Computed values

CdGdAsO (P4/nmm, no. 129) by GGA-PBEsol → computed VBM–CBM gap 0.71 eV
Ni3Pt2Co3Fe8 (Amm2, no. 38), (100) biaxial strain, ε = -0.8% by GGA-PBEsol → computed VBM–CBM gap 0.00 eV
Cu3FeTa4 (P4/mmm, no. 123) by HSE → computed VBM–CBM gap 0.00 eV
SiI3At (Pmn21, no. 31) by HSE06+D3 → computed VBM–CBM gap 3.29 eV
K2ZrTaO6 (Fm-3m), +1.5% biaxial strain in the (001) plane by HSEsol → computed VBM–CBM gap 0.00 eV
Ga2ZnMgBa (I-4m2, no. 119) by MS-PBEl → computed VBM–CBM gap 0.00 eV
MnCsBr3 (Pm-3m, no. 221) by GGA-PBEsol → computed VBM–CBM gap 2.13 eV
IrC6N6H3 (P-31m, no. 162) by r²SCAN → computed VBM–CBM gap 5.84 eV
LiYbTe2 (R-3m) by DSH (remark: 4f levels left out) → computed VBM–CBM gap 1.76 eV
Fe3SrBa2O9 (P-3m1, no. 164), [11-20]–[1-100] shear strain: +2.25% by TM → computed VBM–CBM gap 0.00 eV
Co2PtPd (P4/mmm) by LDA → computed VBM–CBM gap 0.00 eV
RhCo2Fe (I-4m2, no. 119), with the lattice vectors of FeIr2Rh by HSE → computed VBM–CBM gap 0.00 eV
Ag2FeCuBi2O8 (P-4) by PBEsol+SOC → computed VBM–CBM gap 0.00 eV
Os2LaGe2 (I4/mmm, no. 139) by GGA-PBEsol → computed VBM–CBM gap 0.00 eV
GaPt2Mg (Fm-3m, no. 225) by LAK → computed VBM–CBM gap 0.00 eV
Pb3SSe2 (C2/m, no. 12), Immm ordered phase by HSE → computed VBM–CBM gap 0.83 eV